α-As2Te3 (C2/m), Se on Te's site, on the 4i site with 3 As neighbours at a mean 2.80 Å; r2SCAN+rVV10; Bader charge of the Se atom in charge state 0 -0.44 e